DFT results

Calculations on WAlO4 in Cmmm (-3% [001] uniaxial strain) with DFT (r2SCAN) (remark: without LO-TO splitting) yield a highest-frequency Γ mode without LO–TO splitting of 899 cm-1.
With DFT (r2SCAN), we obtain for In2Ga2Al3P7 in R3m (remark: without LO-TO splitting) a highest-frequency Γ mode without LO–TO splitting of 468 cm-1.
With SOGGA, we obtain for rutile chromium dioxide (remark: not the ground state) a computed E_g of 0.00 eV.
With hybrid DFT (HSE06), we obtain for InNi2Ga in P4/mmm a volume per atom of 13.6 Å3/atom.
With optB88-vdW, we obtain for chalcopyrite AuInTe2 an E_form of -0.07 eV atom⁻¹.
With DFT (r2SCAN), we obtain for Sn5SSe3Te in R3m (remark: doubtful: the gap is so narrow that the bands may be inverted) a harmonic average of the effective mass of holes over crystal directions of 0.241 mₑ.
With HISS, we obtain for NbAu3 in P4/mmm a volume per atom of 17.3 Å3/atom.
Calculations on HgGa4P4Se in R3m ((0001) plane strained biaxially by +1.5%) with DFT (r2SCAN) yield a volume per atom of 22.2 Å3/atom.